Calculated properties

1. triclinic In2Ag2Au3 [P-1, #2]: DFT-PBEsol (remark: doubtful: it relaxed to a cell whose proportions differ from the given one's by over 8%; without LO-TO splitting) highest Γ-point phonon frequency 143 cm-1
2. monoclinic TlNaK2I4 [P2/m, #10], substitutional selenium impurity at the iodine site (Se_I) (next to 3 K, 2 Na and 1 Tl), 1 in 16: DFT-PBEsol calculated largest eigenvalue gap in the neighborhood of the Fermi level 2.532 eV, calculated E_gap (HOMO-LUMO) 0.267 eV
3. trigonal Fe8Mo3Sc [P3m1, #156], substitutional titanium impurity at the molybdenum site (Ti_Mo) (next to 12 Fe and 4 Mo), 1 in 9: DFT (r2SCAN) (remark: doubtful) unit-cell parameter a 4.847 Å, lattice parameter c 7.890 Å, average distance from the impurity site to the 16 nearest atoms 2.861 Å, change in average atomic volume 0.207 %
4. orthorhombic W3NbS6Se2 [Imm2, #44], neutral sulfur vacancy (V_S) (next to 1 Nb and 2 W), 24-atom cell, from the pure elements: r2SCAN+D3(BJ) defect formation enthalpy ΔHf 3.57 eV
5. Cs2LuAgCl6 [Fm-3m], neutral Ag-on-Cs antisite, 40-atom cell, from the pure elements: MS0 (remark: doubtful: it includes the strain energy of another functional's geometry) defect formation enthalpy ΔHf 4.43 eV
6. orthorhombic MoW3N4(110) slab [Pmn21, #31], 8.1 Å film: HISS (remark: doubtful: it includes the strain energy of another functional's geometry) E_surf 1.58 J m-2
7. CdHg2SeTe2 [Cmc21], (010) surface, 3.9 Å film: HSE12s IP 5.67 eV
8. monoclinic Ni8HfMg3 [Cm, #8], neutral nickel vacancy (V_Ni) (site 1 of 4), 36-atom cell: DFT-PBEsol density of states within about 0.4 eV of the Fermi energy 0.880 states/eV per atom
9. Zn2PdNb, slab cut parallel to the (110) plane, about 8 Å thick (on the ordered crystal's own axes), with Ti for the outermost Nb: hybrid DFT (HSE06) calculated E_gap 0.00 eV
10. Sn3Ge4 [R-3m], Al substituting for Ge (site 2 of 4), 1 in 24: DFT (r2SCAN) substitution energy E_sub 0.42 eV
11. rhombohedral ZnNiIrSr(11-20) slab [R3m, #160], 4.2 Å film: DFT (r2SCAN) E_surf 1.31 J m-2
12. hexagonal GaMo4GeC2 [P-6m2, #187]: DFT-PBEsol (remark: without LO-TO splitting) highest Γ-point phonon frequency 616 cm-1
13. cubic AlCu2Ti [Fm-3m, #225], substitutional magnesium impurity at the aluminum site (Mg_Al), 1 in 8: r2SCAN+SOC density of states within about 0.4 eV of the Fermi energy 0.396 states/eV per atom
14. tetragonal AuRhBa2N [P4/mmm, #123]: hybrid DFT (HSE06) density of states within about 0.4 eV of the Fermi energy 0.342 states/eV per atom, modulus of rigidity (Hill average) 29.83 GPa, Young's modulus E in the Hill approximation 77.33 GPa, single-crystal elastic constant C11 96.83 GPa, single-crystal elastic constant C12 27.22 GPa, single-crystal elastic constant C13 28.28 GPa
15. 2H-SiC, substitutional oxygen impurity at the carbon site (O_C), 1 in 18: TPSS optical absorption threshold at 10 per micron 1.086 eV, R at 589 nm 20.46 %, index of refraction at 589 nm 2.620, extinction coefficient at 589 nm 0.267, index of refraction at 193 nm 3.604, extinction coefficient at 193 nm 2.055
16. monoclinic Hf4Y2C3N3 [P2/m, #10]: DFT (r2SCAN) calculated E_gap 0.00 eV
17. monoclinic Ga2Sr2Ge(010) slab [C2/m, #12], 4.2 Å film: hybrid DFT (HSE06) work function φ 2.79 eV
18. InGaO2 [R-3m], (11-20) surface, 7.5 Å film: DFT-PBEsol E_surf 1.28 J m-2
19. monoclinic SnSr2O2S2(010) slab [C2/m, #12], 3.8 Å film: DFT (r2SCAN) electron affinity 3.13 eV
20. rhombohedral PdF3 [R-3c, #167], neutral palladium vacancy (V_Pd), 32-atom cell, Pd-rich: DFT (LDA) (remark: doubtful: it includes the strain energy of another functional's geometry) defect formation enthalpy ΔHf 3.83 eV
21. tetragonal Pt2Ta5Ti [P-4m2, #115], neutral tantalum-on-titanium antisite defect (Ta_Ti), 32-atom cell, from the pure elements: hybrid DFT (HSE06) (remark: doubtful: it includes the strain energy of another functional's geometry) defect formation enthalpy ΔHf 0.55 eV
22. monoclinic Sn3Cu4SiP8 [C2, #5]: WC (remark: doubtful: it includes the strain energy of another functional's geometry) E_f 0.01 eV per atom
23. hexagonal RhCr2N [P-6m2, #187], neutral chromium-on-rhodium antisite defect (Cr_Rh), 36-atom cell: DFT (r2SCAN) average outward breathing displacement of the defect's nearest neighbours -0.022 Å, max. displacement of host atoms 0.033 Å
24. monoclinic Sn2Au9Ba3 [C2/m, #12], neutral tin vacancy (V_Sn), 28-atom cell, from the pure elements: optPBE-vdW (remark: doubtful: it includes the strain energy of another functional's geometry) defect formation enthalpy ΔHf 0.83 eV